[rev-vdW-DF2] reaction 8 RuAl(s) + Ru3(CO)12(g) → 4 Al2O3(s) + 11 Ru(s) + 12 C(s) (remark: this method missed its lab check, putting depositions too far uphill): E_elec(products) − E_elec(reactants) = -36.63 eV, thermodynamic driving force as ΔG of reaction at 200 °C, each gas at 1 bar = -32.82 eV, thermodynamic driving force as ΔG of reaction at 300 °C, each gas at 1 bar = -32.06 eV, thermodynamic driving force as ΔG of reaction at 400 °C, each gas at 1 bar = -31.27 eV